We ran r2SCAN+D3(BJ) on monoclinic Bi$_2$OS$_2$ (#12) and found that its conduction-band effective mass is 0.28 m_e. When the (10-10) surface of PtB (P-3m1) (13.3 Å film) is calculated with DFT (r2SCAN), the DOS near E$_F$ (about ±0.2 eV) is 0.208 states/eV per atom.